DFT results

ordered Cd0.8Hg0.2Se (No. 119) by mBEEF (remark: doubtful: it includes the strain energy of another functional's geometry) => energy of formation -0.59 eV/atom
Ru3Pt5 (No. 123) by DFT-r2SCAN => lattice constant a 2.723 Å, lattice constant c 15.74 Å, density 18.18 g/cm³, mean distance to the nearest neighbour 2.705 Å, shortest distance between two atoms 2.703 Å
Y3Rh9Sn3Si2 (No. 189), Lu_Y, 1 out of 6 by DFT-PBEsol => density of states within about 0.4 eV of the Fermi level 0.291 states/eV per atom
Mg14GaSn (No. 38), Ga_Mg (q = 0) (site 2 of 7), 32-site supercell, all Δμ = 0 relative to the elemental phases by DFT-PBEsol => defect formation energy -0.15 eV
(11-20) NaLuSe2 surface (No. 166), 8.0 Å slab by DFT-r2SCAN => electron affinity 2.59 eV
Ti5Co3Al2 (No. 123) by PET-OMat-S (machine-learned potential) => lowest optical phonon at the zone centre (negative if imaginary) 62.68 cm⁻¹
Sn5As4P (I4/mmm), (100) surface, 6.0 Å film by DFT-r2SCAN => theoretical band gap 0.00 eV
tetragonal rutile VO2 by v2-sregTM => density of states within about 0.4 eV of the Fermi level 0.488 states/eV per atom, spin polarisation near the Fermi level 96.15 %, largest spin moment on one atom 1.056 μB
GeP (No. 166), 2D sheet, 2-layer-thick film by DFT (LDA) => ionization energy 5.11 eV
(001) Pd2AsSe surface (No. 14), 11.4 Å slab by DFT-r2SCAN => surface energy 0.82 J/m2
epsilon-InSe, Fe_Se (site 1 of 2), dopant: Fe, 25% by r2SCAN+rVV10 (remark: doubtful: the moment doesn't fit the electron count, so bands are partly filled on this k-mesh) => net spin moment of the cell 2.531 μB, largest spin moment on one atom 2.820 μB
Cu4TlIn3Te8 (No. 5) by DFT-PBEsol => density 6.335 g/cm³, mean distance to the nearest neighbour 2.620 Å, lattice constant a 8.767 Å, lattice constant b 12.44 Å, lattice constant c 8.771 Å, β of the conventional cell 90.01 °